ordered Co2PtAl1.5Ga1.5 [No. 47], 1 + 1 superlattice by GGA-PBEsol -> bulk modulus K 200 GPa
ordered SnS0.5Se1.25Te0.25 [No. 156] by rev-vdW-DF2 -> V/N 26.1 Å³ per atom
Mo2Ni3Pt3 [R-3m], 1 + 1 superlattice by HSE -> calculated energy band gap 0.00 eV
CdHgSe2 [P-4m2], 3 + 3 superlattice by SCAN -> V/N 28.9 Å³ per atom
HfNiAuSi2 [No. 119] by PBEsol+DMFT -> maximum long-time d-shell magnetic moment in the paramagnetic phase 0.031 μ_B, max. instantaneous d moment 0.936 μ_B, ratio of the quasiparticle effective mass to the band mass 1.076
La2Pd2Cu [No. 65] by PET-OMat-S (machine-learned potential) -> highest Γ-point phonon frequency of the simulation cell 156.9 cm-1
Pt2B [No. 58] by r²SCAN -> bulk modulus K 241 GPa
Co2C [No. 58] by vdW-DF (remark: doubtful: it includes the strain energy of another functional's geometry) -> ΔE_f 0.15 eV atom⁻¹ [experimental value: formation enthalpy = 16.7 kJ/mol (298 K)]
LiIr2Sn2 [No. 59] by GGA-PBEsol -> V/N 17.9 Å³ per atom
BaNi3 [No. 166] by PET-OMat-S (machine-learned potential) -> ΔE_f 0.00 eV atom⁻¹
HfAuIn [F-43m] by SCAN -> ΔE_f -0.71 eV atom⁻¹
ordered LiTa0.5Nb0.5FeSn [No. 115], 1 + 1 superlattice by HLE16 -> CBM effective mass 0.38 m_e